We ran DD-PBE0 on HSE06 geometries on a Sr-for-Ga substitution (SrGa) in monoclinic Ga2O3 (charge 0, spin 1/2, on the Ga site with 6 O at a mean 2.00 Å, about C1 symmetry, nucleus: Ga with 4 O at 1.81 to 1.90 Å, 1.9 Å from the atom with the most spin) (remark: a lower, rearranged state exists; the isotropic part lacks core polarization) and found that its isotropic hyperfine parameter a(⁶⁹Ga) is -61.4 MHz and its Ga-69 dipolar hyperfine constant A_dip (A∥ = A_iso + 2A_dip) is 1.25 MHz. We ran DFT-HSE06 on Sc on Ga's site next to a vacancy of N in wurtzite GaN [P63mc] (charge +2, spin 1/2, about Cs symmetry, nucleus: Ga with 3 N at 1.88 to 1.90 Å, 3.34 Å from the atom with the most spin, mean of 2 alike) (remark: the isotropic part lacks core polarization) and found that its isotropic hyperfine parameter a(⁶⁹Ga) is 18.5 MHz and its Ga-69 dipolar hyperfine constant A_dip (A∥ = A_iso + 2A_dip) is 27.7 MHz. We ran DFT-HSE06 on a C-for-O substitution adjacent to a Ga-for-Al substitution (CO–GaAl) in sapphire (Al2O3) (charge +3, spin 1/2, about C1 symmetry, nucleus: Ga with 5 O at 1.91 to 2.05 Å and 1 C at 2.12 Å, part of the defect, 2.12 Å from the atom with the most spin) (remark: the isotropic part lacks core polarization) and found that its isotropic hyperfine parameter a(⁶⁹Ga) is 96.8 MHz and its Ga-69 dipolar hyperfine constant A_dip (A∥ = A_iso + 2A_dip) is 19.0 MHz. When an O-for-P substitution adjacent to a Ga vacancy (OP–VGa) in zinc-blende GaP (charge 0, spin 1, about C3v symmetry, nucleus: Ga with 4 P at 2.36 to 2.39 Å, 2.36 Å from the atom with the most spin, mean of 6 alike) is calculated with r2SCAN on HSE06 geometries (remark: the isotropic part lacks core polarization; in a test radical the isotropic part was over 25% off the all-electron value), the isotropic hyperfine parameter a(⁶⁹Ga) is -8.04 MHz and the Ga-69 dipolar hyperfine constant A_dip (A∥ = A_iso + 2A_dip) is 3.11 MHz. We ran DD-PBE0 on HSE06 geometries on a Ga-on-As antisite adjacent to an O-for-As substitution (GaAs–OAs) in zinc-blende AsGa [F-43m] (charge 0, spin 1/2, about C1 symmetry, nucleus: Ga with 3 As at 2.44 to 2.49 Å and 1 Ga at 2.50 Å, 2.5 Å from the atom with the most spin) (remark: the isotropic part lacks core polarization) and found that its isotropic hyperfine parameter a(⁶⁹Ga) is 408 MHz and its Ga-69 dipolar hyperfine constant A_dip (A∥ = A_iso + 2A_dip) is 52.0 MHz. When a Ga-for-Sn substitution adjacent to a N-for-O substitution (GaSn–NO) in tetragonal rutile O2Sn (charge -1, spin 1/2, about C2v symmetry, nucleus: Ga with 5 O at 1.98 to 2.04 Å and 1 N at 2.03 Å, part of the defect, 2.03 Å from the atom with the most spin) is calculated with PBEsol on HSE06 geometries (remark: the isotropic part lacks core polarization), the isotropic hyperfine parameter a(⁶⁹Ga) is -92.1 MHz and the Ga-69 dipolar hyperfine constant A_dip (A∥ = A_iso + 2A_dip) is -0.80 MHz. We ran DFT-HSE06 on a W-for-In substitution (WIn) in GaInO4Zn [P2/m] (Ga and Zn ordered in rows, charge +2, spin 1/2, on the In site with 6 O at a mean 2.19 Å, about Ci symmetry, nucleus: Ga with 5 O at 1.86 to 2.11 Å, 3.64 Å from the atom with the most spin, mean of 2 alike) (remark: sensitive to the k-mesh; the isotropic part lacks core polarization) and found that its isotropic hyperfine parameter a(⁶⁹Ga) is 28.7 MHz and its Ga-69 dipolar hyperfine constant A_dip (A∥ = A_iso + 2A_dip) is 1.43 MHz.